Simulation summary

When Pd2Si in P-62m (0.2 at.% excess Pd) is calculated with PBEsol + dilute-defect thermodynamics (remark: the same calculation in r2SCAN missed its lab check on diffusion in compounds; the crystal distorts easily, so it may depend on the cell), the effective activation energy at 300 °C of diffusion by the Pd vacancy, formation plus migration (in the basal plane) is 2.83 eV and the effective activation energy at 300 °C of diffusion by the Pd interstitial, formation plus migration (in the basal plane) is 0.50 eV.